Computed values

Formula & Symmetry & System & Method & Density of states within about 0.4 eV of the Fermi energy [states/eV per atom] \\
\hline
rhombohedral Sc$_3$InS & R-3m, rhombohedral & bismuth dopant on an indium site, 1-in-7 replacement & GGA-PBEsol & 0.744 \\